Relaxed structures from a DFT study of Bi on N's site at the intrinsic stacking fault on (111) in AlN (F-43m)

They can include metastable forms, forms that only their symmetry keeps from distorting, and reference structures, such as a clean host or a free molecule. Many lattices were held, and may come from another functional. Learned potentials proposed many of the starting structures, and made any amorphous part.

A periodic cell with the fault and a point defect at one site (132 Al, 1 Bi and 131 N atoms), relaxed in r2SCAN:
264
Lattice="9.2651 -5.3492 0 0 10.6984 0 0 0 27.6933" pbc="T T T"
Al 4.636 -2.675 0.026
Al 7.728 -2.677 0.036
Al 0.001 0.001 0.032
Al 3.089 0.001 0.032
Al 6.18 -0.001 0.026
Al 1.545 2.675 0.032
Al 4.627 2.672 0.036
Al 7.719 2.674 0.026
Al 6.175 5.348 0.026
Al 0.001 5.352 0.026
Al 3.089 5.352 0.026
Al 1.545 8.031 0.036
N 4.634 -2.675 1.917
N 7.724 -2.675 1.924
N 0 0.001 1.922
N 3.089 0.001 1.922
N 6.178 0 1.917
N 1.545 2.675 1.922
N 4.631 2.674 1.924
N 7.72 2.674 1.917
N 6.176 5.349 1.917
N 0 5.351 1.917
N 3.089 5.351 1.917
N 1.545 8.027 1.924
Al 6.178 -3.567 2.541
Al 1.545 -0.89 2.546
Al 4.634 -0.892 2.541
Al 7.722 -0.891 2.541
Al 0.002 1.783 2.546
Al 3.088 1.783 2.546
Al 6.176 1.783 2.541
Al 1.545 4.46 2.541
Al 4.632 4.458 2.541
Al 7.72 4.458 2.541
Al 0 7.134 2.541
Al 3.089 7.134 2.541
N 6.177 -3.566 4.431
N 1.544 -0.89 4.435
N 4.633 -0.892 4.431
N 7.722 -0.891 4.431
N 0.001 1.783 4.435
N 3.088 1.783 4.435
N 6.176 1.783 4.431
N 1.544 4.459 4.431
N 4.631 4.458 4.431
N 7.72 4.458 4.431
N 0 7.134 4.431
N 3.089 7.134 4.431
Al 7.721 -4.458 5.054
Al 3.089 -1.782 5.054
Al 6.178 -1.783 5.053
Al 1.544 0.892 5.058
Al 4.632 0.891 5.054
Al 7.721 0.892 5.052
Al 0.001 3.567 5.054
Al 3.088 3.567 5.054
Al 6.175 3.566 5.053
Al 1.544 6.243 5.053
Al 4.633 6.241 5.052
Al 0 8.916 5.054
N 7.722 -4.458 6.944
N 3.088 -1.781 6.944
N 6.178 -1.784 6.942
N 1.544 0.892 6.947
N 4.631 0.891 6.944
N 7.721 0.892 6.939
N 0.001 3.566 6.944
N 3.087 3.566 6.944
N 6.175 3.566 6.942
N 1.544 6.243 6.942
N 4.632 6.241 6.939
N 0 8.917 6.944
Al 4.633 -2.675 7.561
Al 7.722 -2.675 7.566
Al 0 0.001 7.568
Al 3.088 0.001 7.568
Al 6.177 0 7.561
Al 1.544 2.675 7.568
Al 4.631 2.674 7.566
Al 7.72 2.674 7.561
Al 6.176 5.35 7.561
Al -0.001 5.35 7.561
Al 3.089 5.35 7.561
Al 1.544 8.026 7.566
N 6.177 0.002 9.448
N 9.263 0 9.448
N 7.722 2.674 9.448
N 3.089 5.349 9.448
N 6.176 5.351 9.448
N 4.631 8.023 9.448
N 7.723 -2.676 9.457
N 0.001 0.001 9.46
N 3.087 0.001 9.46
N 1.544 2.674 9.46
N 4.63 2.674 9.457
N 1.544 8.027 9.457
Al 6.174 -3.565 10.072
Al 1.544 -0.889 10.085
Al 4.636 -0.893 10.068
Al 7.719 -0.889 10.072
Al 0.001 1.783 10.085
Al 3.087 1.783 10.085
Al 6.179 1.784 10.072
Al 9.264 1.781 10.072
Al 1.544 4.463 10.068
Al 4.634 4.46 10.072
Al 7.717 4.456 10.068
Al 3.089 7.13 10.072
N 6.17 -3.563 11.958
N 1.544 -0.889 11.985
N 4.64 -0.896 11.951
N 7.716 -0.887 11.958
N 0.001 1.782 11.985
N 3.086 1.782 11.985
N 6.182 1.786 11.958
N 9.264 1.777 11.958
N 1.544 4.467 11.951
N 4.637 4.462 11.958
N 7.713 4.454 11.951
N 3.089 7.126 11.958
Al 3.105 -1.793 12.573
Al 6.18 -1.785 12.593
Al 1.544 0.892 12.614
Al 4.649 0.883 12.572
Al 7.721 0.892 12.595
Al -0.001 3.586 12.573
Al 3.089 3.586 12.573
Al 6.173 3.565 12.594
Al 9.248 3.556 12.573
Al 1.544 6.245 12.594
Al 4.632 6.241 12.595
Al 7.703 6.232 12.573
N 9.263 -1.747 14.44
N 4.664 0.876 14.44
N 9.235 3.547 14.44
N 3.09 3.602 14.44
N 7.689 6.225 14.44
N 3.118 8.896 14.44
N 6.183 -1.786 14.477
N 1.544 0.892 14.545
N 7.721 0.892 14.477
N 6.17 3.563 14.477
N 1.544 6.249 14.477
N 4.632 6.241 14.477
Al 9.187 -3.521 15.003
Al 3.166 1.829 15.003
Al 1.544 9.717 15.003
Al 4.638 -0.894 15.095
Al 7.717 -0.884 15.104
Al 6.184 1.783 15.104
Al 9.26 1.777 15.104
Al 1.544 4.465 15.095
Al 4.635 4.465 15.104
Al 7.715 4.455 15.095
Al 3.093 7.126 15.104
Al 6.169 7.132 15.104
N 9.178 -3.515 16.85
N 3.176 1.834 16.85
N 1.544 9.706 16.85
N 4.63 -0.889 16.985
N 7.715 -0.885 16.987
Al 1.544 0.892 16.981
N 6.184 1.786 16.987
N 9.263 1.776 16.987
N 1.544 4.455 16.985
N 4.638 4.464 16.987
N 7.724 4.46 16.985
N 3.091 7.125 16.987
N 6.169 7.135 16.987
Al 3.091 -1.785 17.613
Al 6.178 -1.783 17.612
Al 4.636 0.891 17.613
Al 7.721 0.892 17.609
Al -0.001 3.57 17.612
Al 3.089 3.57 17.613
Al 6.175 3.566 17.612
Al 9.262 3.564 17.613
Al 1.544 6.243 17.612
Al 4.632 6.241 17.609
Al 7.717 6.24 17.613
Bi 1.544 0.892 19.395
N 6.201 -1.797 19.514
N 9.21 -1.657 19.523
N 4.769 0.877 19.523
N 7.721 0.892 19.501
N 9.184 3.456 19.523
N 6.153 3.552 19.514
N 3.144 3.692 19.523
N 4.633 6.241 19.501
N 7.585 6.226 19.523
N 1.545 6.269 19.514
N 3.17 8.805 19.523
Al 7.743 -2.687 20.149
Al 6.261 -0.031 20.15
Al 9.25 0.089 20.15
Al 7.652 2.618 20.15
Al 4.611 2.662 20.149
Al 6.093 5.319 20.15
Al 3.104 5.438 20.15
Al 1.544 8.049 20.149
Al 4.702 7.967 20.15
Al 3.449 -0.208 20.307
Al 1.544 3.091 20.307
Al 8.905 5.142 20.307
N 7.737 -2.683 22.046
N 4.618 2.666 22.046
N 1.545 8.042 22.046
N 4.663 -2.683 22.055
N 6.2 -0.021 22.055
N 7.692 2.666 22.055
N 6.155 5.328 22.055
N 0.008 5.38 22.055
N 3.082 5.38 22.055
N 3.166 -0.044 22.163
N 1.545 2.763 22.163
N 9.189 5.305 22.163
Al 1.545 -0.887 22.688
Al 7.747 -0.899 22.68
Al 0.004 1.782 22.688
Al 3.086 1.781 22.688
Al 6.157 1.765 22.68
Al 9.26 1.81 22.68
Al 4.607 4.45 22.68
Al 6.197 7.114 22.68
Al 3.095 7.159 22.68
Al 4.695 -0.927 22.756
Al 7.66 4.422 22.756
Al 1.545 4.529 22.756
N 1.545 -0.89 24.589
N 4.661 -0.907 24.625
N 7.734 -0.895 24.575
N 0.002 1.783 24.589
N 3.088 1.783 24.589
N 6.168 1.775 24.575
N 9.263 1.796 24.575
N 7.695 4.442 24.625
N 1.545 4.489 24.625
N 4.621 4.454 24.575
N 3.092 7.145 24.575
N 6.187 7.124 24.575
Al 3.092 -1.777 25.213
Al 6.201 -1.796 25.22
Al 1.545 0.892 25.211
Al 4.63 0.887 25.213
Al 7.722 0.892 25.196
Al 0.007 3.566 25.213
Al 3.083 3.566 25.214
Al 6.154 3.553 25.22
Al 9.263 3.572 25.213
Al 4.633 6.241 25.196
Al 7.725 6.236 25.213
Al 1.545 6.268 25.22
N 7.722 -4.458 27.103
N 3.09 -1.782 27.103
N 6.188 -1.788 27.106
N 1.545 0.892 27.103
N 4.633 0.891 27.103
N 7.722 0.892 27.089
N 0.002 3.567 27.103
N 3.088 3.567 27.103
N 6.167 3.561 27.106
N 4.633 6.241 27.089
N 1.545 6.253 27.106
N 0 8.917 27.103

A periodic cell with the fault and a point defect at one site (132 Al, 1 Bi and 131 N atoms), relaxed in r2SCAN:
264
Lattice="9.2651 -5.3492 0 0 10.6984 0 0 0 27.6933" pbc="T T T"
Al 7.745 -2.688 0.023
Al 6.265 -0.031 0.022
Al 9.249 0.092 0.022
Al 7.651 2.615 0.022
Al 4.61 2.662 0.023
Al 6.09 5.318 0.022
Al 3.106 5.441 0.022
Al 4.704 7.964 0.022
Al 1.545 8.052 0.023
Al 3.473 -0.221 0.192
Al 1.545 3.118 0.192
Al 8.882 5.128 0.192
N 4.665 -2.684 1.929
N 7.738 -2.683 1.92
N 6.202 -0.021 1.929
N 4.618 2.666 1.92
N 7.691 2.666 1.929
N 6.154 5.328 1.929
N 0.009 5.382 1.929
N 3.083 5.382 1.929
N 1.546 8.043 1.92
N 3.174 -0.047 2.048
N 1.546 2.772 2.048
N 9.183 5.302 2.048
Al 1.546 -0.887 2.566
Al 4.701 -0.929 2.637
Al 7.749 -0.899 2.555
Al 0.005 1.782 2.566
Al 3.087 1.782 2.566
Al 6.157 1.765 2.555
Al 9.261 1.812 2.555
Al 4.607 4.45 2.555
Al 7.656 4.42 2.637
Al 1.546 4.535 2.637
Al 6.199 7.114 2.555
Al 3.096 7.161 2.555
N 6.189 -3.574 4.45
N 7.736 -0.895 4.45
N 6.168 1.776 4.45
N 4.622 4.455 4.45
N -0.001 7.147 4.45
N 3.093 7.147 4.45
N 1.546 -0.889 4.467
N 4.664 -0.907 4.505
N 0.003 1.784 4.467
N 3.089 1.784 4.467
N 7.693 4.442 4.505
N 1.546 4.493 4.505
Al 3.094 -1.776 5.091
Al 6.205 -1.797 5.099
Al 1.546 0.893 5.089
Al 4.631 0.887 5.091
Al 7.723 0.893 5.071
Al 0.009 3.567 5.091
Al 3.084 3.567 5.091
Al 6.153 3.553 5.099
Al 9.264 3.573 5.091
Al 4.634 6.242 5.071
Al 7.727 6.236 5.091
Al 1.546 6.272 5.099
N 7.723 -4.457 6.981
N 3.091 -1.78 6.981
N 6.19 -1.788 6.984
N 1.546 0.893 6.98
N 4.634 0.892 6.981
N 7.723 0.893 6.965
N 0.003 3.568 6.981
N 3.089 3.568 6.981
N 6.168 3.562 6.984
N 4.635 6.243 6.965
N 1.546 6.255 6.984
N 0.001 8.918 6.981
Al 4.637 -2.674 7.597
Al 7.729 -2.677 7.608
Al 0.003 0.002 7.604
Al 3.09 0.002 7.604
Al 6.181 0 7.597
Al 1.546 2.676 7.604
Al 4.628 2.673 7.608
Al 7.72 2.675 7.597
Al 6.176 5.349 7.597
Al 0.002 5.354 7.597
Al 3.09 5.354 7.597
Al 1.546 8.033 7.608
N 4.635 -2.674 9.487
N 7.725 -2.674 9.496
N 0.002 0.002 9.493
N 3.09 0.002 9.493
N 6.18 0.002 9.487
N 1.546 2.677 9.493
N 4.632 2.675 9.496
N 7.722 2.676 9.487
N 0.002 5.353 9.487
N 3.091 5.353 9.487
N 6.177 5.351 9.487
N 1.546 8.028 9.496
Al 6.179 -3.565 10.113
Al 1.546 -0.888 10.117
Al 4.636 -0.89 10.112
Al 7.724 -0.889 10.113
Al 0.003 1.784 10.117
Al 3.089 1.784 10.117
Al 6.178 1.784 10.113
Al 1.546 4.461 10.112
Al 4.634 4.46 10.113
Al 7.722 4.459 10.112
Al 0.001 7.135 10.113
Al 3.091 7.135 10.113
N 6.177 -3.565 12.002
N 1.545 -0.889 12.005
N 4.634 -0.89 12.001
N 7.722 -0.889 12.002
N 0.001 1.785 12.005
N 3.089 1.785 12.005
N 6.178 1.785 12.002
N 1.545 4.46 12.001
N 4.634 4.46 12.002
N 7.721 4.459 12.001
N 0.001 7.134 12.002
N 3.09 7.134 12.002
Al 7.721 -4.456 12.625
Al 3.09 -1.782 12.625
Al 6.178 -1.782 12.624
Al 1.545 0.893 12.627
Al 4.635 0.893 12.624
Al 7.722 0.893 12.625
Al 0.001 3.569 12.625
Al 3.09 3.569 12.625
Al 6.177 3.568 12.625
Al 1.545 6.243 12.624
Al 4.634 6.243 12.625
Al 0 8.917 12.625
N 7.72 -4.456 14.503
N 3.089 -1.783 14.503
N 6.177 -1.782 14.503
N 1.545 0.893 14.504
N 4.634 0.894 14.503
N 7.721 0.893 14.503
N -0.001 3.569 14.503
N 3.09 3.569 14.503
N 6.177 3.568 14.503
N 1.545 6.242 14.503
N 4.633 6.242 14.503
N 0 8.915 14.503
Al 6.176 -3.564 15.117
Al 1.544 -0.891 15.114
Al 4.632 -0.89 15.113
Al 7.72 -0.889 15.117
Al -0.001 1.785 15.114
Al 3.09 1.785 15.114
Al 6.178 1.785 15.117
Al 1.545 4.458 15.113
Al 4.634 4.46 15.117
Al 7.722 4.459 15.113
Al 0 7.132 15.117
Al 3.089 7.132 15.117
N 6.174 -3.563 16.997
N 9.263 -3.564 16.991
N 1.544 -0.892 16.991
N 4.629 -0.888 16.991
N 7.718 -0.889 16.997
N 3.09 1.785 16.991
N 6.179 1.786 16.997
N 1.544 4.454 16.991
N 4.635 4.46 16.997
N 7.724 4.461 16.991
N 0 7.13 16.997
N 3.088 7.13 16.997
Al 7.719 -4.455 17.603
Al 6.17 -1.778 17.605
Al 9.263 -1.782 17.603
Al 1.544 0.893 17.597
Al 4.634 0.894 17.603
Al 7.721 0.892 17.616
Al 3.09 3.568 17.603
Al 6.183 3.571 17.605
Al 1.544 6.234 17.605
Al 4.632 6.242 17.616
Al 0 8.914 17.603
Al 3.088 8.915 17.603
N 7.718 -4.453 19.491
N 6.161 -1.774 19.492
N 9.26 -1.783 19.491
N 1.544 0.892 19.485
N 4.634 0.897 19.491
N 7.72 0.892 19.509
N 3.093 3.566 19.491
N 6.192 3.576 19.492
N 1.544 6.223 19.492
N 4.632 6.241 19.509
N 0.002 8.912 19.491
N 3.085 8.912 19.491
Al 7.703 -2.664 20.098
Al 3.09 -0.001 20.102
Al 6.171 0.005 20.131
Al 9.263 -0.006 20.131
Al 1.544 2.677 20.102
Al 4.65 2.685 20.098
Al 7.726 2.677 20.13
Al 3.089 5.343 20.131
Al 9.263 5.349 20.102
Al 6.181 5.354 20.131
Al 1.544 8.004 20.098
Al 4.626 8.026 20.13
N 7.681 -2.652 21.975
N 0.001 0.001 21.99
N 3.087 0.001 21.99
N 6.167 0.009 22.024
N 9.262 -0.012 22.024
N 1.544 2.674 21.99
N 4.671 2.698 21.975
N 7.732 2.679 22.024
N 3.09 5.337 22.024
N 6.186 5.358 22.024
N 1.544 7.979 21.975
N 4.62 8.028 22.024
Al 6.167 -3.557 22.649
Al 9.216 -3.538 22.553
Al 7.708 -0.888 22.649
Al 3.137 1.812 22.552
Al 6.185 1.792 22.649
Al 4.644 4.461 22.649
Al 0.003 7.12 22.649
Al 3.085 7.12 22.649
Al 1.544 9.75 22.552
Al 4.625 -0.887 22.652
Al 1.544 4.45 22.652
Al 7.728 4.462 22.652
N 9.196 -3.526 24.417
N 3.157 1.823 24.417
N 1.544 9.727 24.417
N 6.17 -3.559 24.543
N 7.711 -0.889 24.543
N 6.183 1.791 24.543
N 4.642 4.46 24.543
N 0.003 7.123 24.543
N 3.085 7.123 24.543
N 4.627 -0.888 24.551
N 1.544 4.452 24.551
N 7.726 4.461 24.551
Al 1.544 0.892 24.685
Al 6.175 -1.782 25.181
Al 9.263 -1.778 25.176
Al 4.638 0.891 25.176
Al 7.721 0.892 25.17
Al 3.091 3.572 25.176
Al 6.178 3.567 25.181
Al 9.262 3.562 25.176
Al 1.544 6.239 25.181
Al 4.632 6.241 25.17
Al 7.715 6.24 25.176
Al 3.092 8.911 25.176
N 6.203 -1.797 27.083
N 9.211 -1.655 27.089
Bi 1.545 0.892 27.067
N 4.772 0.876 27.089
N 7.722 0.892 27.064
N 9.183 3.455 27.089
N 6.152 3.552 27.083
N 3.144 3.694 27.089
N 4.633 6.241 27.064
N 7.584 6.225 27.089
N 1.545 6.27 27.083
N 3.172 8.804 27.089

A periodic cell with the fault and a point defect at one site (132 Al, 1 Bi and 131 N atoms), relaxed in r2SCAN:
264
Lattice="9.2651 -5.3492 0 0 10.6984 0 0 0 27.6933" pbc="T T T"
Al 4.635 -2.671 0.014
Al 7.723 -2.667 0.01
Al 3.098 0.002 0.01
Al 6.181 0.002 0.005
Al 1.55 2.682 0.01
Al 4.638 2.678 0.015
Al 7.722 2.673 0.01
Al 0.004 5.35 0.014
Al 3.093 5.352 0.004
Al 6.176 5.351 0.01
Al 1.552 8.022 0.009
N 4.663 -2.687 1.917
N 7.67 -2.544 1.923
Bi 0.004 0.002 1.9
N 3.231 -0.013 1.923
N 6.181 0.003 1.898
N 7.643 2.565 1.923
N 4.612 2.662 1.917
N 1.604 2.805 1.923
N 6.043 5.336 1.923
N 0.004 5.381 1.917
N 3.093 5.352 1.898
N 1.631 7.915 1.923
Al 4.55 4.429 2.55
Al 1.565 4.552 2.55
Al 3.164 7.075 2.55
Al 6.205 -3.577 2.551
Al 4.724 -0.92 2.55
Al 7.709 -0.798 2.55
Al 6.11 1.726 2.55
Al 3.069 1.772 2.551
Al 0.005 7.162 2.551
Al 1.932 -1.11 2.719
Al 0.004 2.229 2.719
Al 7.341 4.239 2.719
N 6.198 -3.573 4.448
N 3.076 1.776 4.448
N 0.004 7.154 4.448
N 4.661 -0.911 4.456
N 7.733 -0.857 4.456
N 6.15 1.776 4.456
N 4.613 4.438 4.456
N 1.541 4.492 4.456
N 3.124 7.125 4.456
N 1.632 -0.937 4.575
N 0.004 1.882 4.575
N 7.642 4.412 4.576
Al 7.729 -4.457 5.094
Al 6.208 -1.789 5.081
Al 1.545 0.892 5.094
Al 4.616 0.875 5.082
Al 7.719 0.922 5.082
Al 3.066 3.56 5.081
Al 4.658 6.224 5.081
Al 1.555 6.272 5.081
Al 0.004 8.922 5.094
Al 3.159 -1.819 5.165
Al 6.115 3.53 5.165
Al 0.004 3.646 5.164
N 7.726 -4.455 6.995
N 3.123 -1.797 7.032
N 6.194 -1.785 6.976
N 1.548 0.894 6.995
N 4.627 0.885 6.976
N 7.723 0.908 6.976
N 0.004 3.603 7.032
N 3.08 3.564 6.976
N 6.151 3.552 7.032
N 4.647 6.235 6.976
N 1.551 6.257 6.976
N 0.004 8.919 6.995
Al 4.663 -2.687 7.626
Al 7.732 -2.672 7.619
Al 0.005 0.003 7.617
Al 3.089 -0.003 7.619
Al 6.181 0.003 7.598
Al 1.542 2.678 7.619
Al 4.611 2.663 7.626
Al 7.722 2.683 7.619
Al 6.185 5.346 7.619
Al 0.004 5.382 7.626
Al 3.093 5.352 7.598
Al 1.552 8.033 7.619
N 4.648 -2.678 9.51
N 7.726 -2.671 9.508
N 0.004 0.003 9.508
N 3.093 0.002 9.508
N 6.181 0.003 9.491
N 1.547 2.678 9.508
N 4.626 2.671 9.51
N 7.724 2.678 9.508
N 0.004 5.365 9.51
N 3.093 5.352 9.491
N 6.181 5.351 9.508
N 1.55 8.027 9.508
Al 6.187 -3.567 10.134
Al 1.548 -0.889 10.13
Al 4.639 -0.891 10.124
Al 7.726 -0.886 10.124
Al 0.004 1.786 10.13
Al 3.086 1.782 10.134
Al 6.178 1.784 10.124
Al 1.548 4.464 10.123
Al 4.634 4.459 10.123
Al 7.726 4.461 10.13
Al 0.004 7.142 10.134
Al 3.096 7.134 10.123
N 6.183 -3.565 12.02
N 1.548 -0.889 12.018
N 4.638 -0.889 12.013
N 7.725 -0.887 12.013
N 0.004 1.786 12.018
N 3.091 1.785 12.02
N 6.18 1.785 12.013
N 1.549 4.462 12.013
N 4.635 4.46 12.013
N 7.725 4.46 12.018
N 0.004 7.137 12.02
N 3.094 7.134 12.013
Al 7.726 -4.456 12.641
Al 3.094 -1.781 12.636
Al 6.182 -1.78 12.638
Al 1.547 0.894 12.641
Al 4.636 0.893 12.638
Al 7.725 0.895 12.637
Al 0.004 3.57 12.636
Al 3.092 3.569 12.637
Al 6.18 3.568 12.636
Al 1.549 6.244 12.637
Al 4.637 6.243 12.637
Al 0.004 8.919 12.64
N 7.725 -4.455 14.518
N 3.093 -1.781 14.515
N 6.181 -1.78 14.516
N 1.548 0.894 14.518
N 4.637 0.894 14.516
N 7.724 0.894 14.516
N 0.004 3.569 14.515
N 3.092 3.569 14.516
N 6.18 3.568 14.516
N 1.548 6.243 14.516
N 4.636 6.243 14.516
N 0.004 8.917 14.518
Al 6.18 -3.564 15.129
Al 1.548 -0.89 15.128
Al 4.636 -0.889 15.129
Al 7.724 -0.889 15.129
Al 0.004 1.786 15.128
Al 3.093 1.786 15.129
Al 6.18 1.785 15.129
Al 1.548 4.46 15.129
Al 4.636 4.46 15.129
Al 7.724 4.46 15.128
Al 0.004 7.134 15.129
Al 3.092 7.134 15.129
N 6.179 -3.564 17.009
N 1.547 -0.889 17.007
N 4.635 -0.889 17.009
N 7.724 -0.89 17.009
N 0.003 1.785 17.007
N 3.093 1.786 17.009
N 6.181 1.785 17.009
N 1.548 4.459 17.008
N 4.636 4.46 17.008
N 7.725 4.46 17.007
N 0.003 7.133 17.009
N 3.091 7.134 17.008
Al 7.724 -4.455 17.618
Al 3.09 -1.781 17.619
Al 6.179 -1.78 17.622
Al 1.548 0.894 17.618
Al 4.637 0.894 17.622
Al 7.724 0.892 17.622
Al 0.003 3.567 17.619
Al 3.093 3.569 17.622
Al 6.181 3.569 17.619
Al 1.548 6.241 17.622
Al 4.635 6.243 17.622
Al 0.003 8.917 17.618
N 7.723 -4.455 19.507
N 3.088 -1.779 19.506
N 6.177 -1.78 19.512
N 1.549 0.894 19.507
N 4.638 0.895 19.512
N 7.724 0.89 19.512
N 0.003 3.564 19.506
N 3.095 3.569 19.512
N 6.184 3.57 19.506
N 1.547 6.239 19.512
N 4.633 6.244 19.512
N 0.003 8.916 19.507
Al 4.629 -2.669 20.131
Al 7.722 -2.672 20.129
Al 0.003 0.002 20.125
Al 3.093 0.003 20.129
Al 6.18 0.002 20.14
Al 1.549 2.677 20.129
Al 4.642 2.68 20.131
Al 7.725 2.675 20.129
Al 0.003 5.343 20.131
Al 3.092 5.351 20.14
Al 6.179 5.352 20.129
Al 1.547 8.024 20.129
N 4.62 -2.664 22.018
N 7.719 -2.673 22.017
N 0.003 0.002 22.012
N 3.094 0.007 22.017
N 6.18 0.002 22.034
N 1.553 2.676 22.017
N 4.652 2.686 22.018
N 7.728 2.672 22.017
N 0.003 5.333 22.018
N 3.092 5.351 22.034
N 6.178 5.356 22.017
N 1.544 8.021 22.017
Al 6.162 -3.554 22.626
Al 1.55 -0.891 22.627
Al 0.003 1.787 22.627
Al 3.11 1.795 22.625
Al 7.722 4.458 22.628
Al 0.004 7.113 22.626
Al 4.631 -0.885 22.656
Al 7.723 -0.896 22.656
Al 6.186 1.787 22.656
Al 1.549 4.453 22.656
Al 4.641 4.464 22.656
Al 3.086 7.136 22.656
N 6.141 -3.541 24.502
N 1.547 -0.889 24.516
N 0.004 1.784 24.516
N 3.132 1.808 24.502
N 7.725 4.46 24.516
N 0.004 7.089 24.502
N 4.627 -0.881 24.551
N 7.722 -0.902 24.551
N 6.193 1.789 24.551
N 1.551 4.447 24.551
N 4.646 4.468 24.551
N 3.08 7.138 24.551
Al 7.676 -4.427 25.078
Al 1.597 0.922 25.077
Al 0.004 8.861 25.078
Al 3.085 -1.777 25.18
Al 6.168 -1.778 25.177
Al 4.645 0.902 25.177
Al 7.728 0.881 25.177
Al 0.004 3.56 25.18
Al 3.104 3.572 25.177
Al 6.188 3.572 25.18
Al 1.545 6.231 25.177
Al 4.627 6.252 25.177
N 7.656 -4.415 26.943
N 1.617 0.934 26.942
N 0.004 8.838 26.943
N 3.088 -1.778 27.079
N 6.171 -1.778 27.071
N 4.643 0.901 27.071
N 7.728 0.884 27.071
N 0.004 3.563 27.079
N 3.102 3.571 27.071
N 6.186 3.571 27.079
N 1.546 6.234 27.071
N 4.63 6.25 27.071
Al 0.004 0.003 27.211
